Calculated properties

Calculations on ReSb4 (space group P-1) with DFT (PBE) yield a DOS within ~0.2 eV of EF of 0.343 states/eV per atom.